First-principles data

InGaZnO₄ in a low-density amorphous state at 5.53 g/cm³, In atom (bonded to 4 O and 1 H; to 5 O without the defect; 2.00 Å from the defect) at an O vacancy holding two H (charge +2; as one H on metal and a hydroxyl; the missing O was bonded to 4 In; nearest metals In at 2.3 Å, In at 2.3 Å, In at 2.3 Å, In at 2.6 Å and Ga at 3.6 Å) / HSE06 on r2SCAN geometries (remark: such values missed their lab check, which had only other elements; a learned potential made the glass) / indium-115 quadrupolar coupling C_Q -222 MHz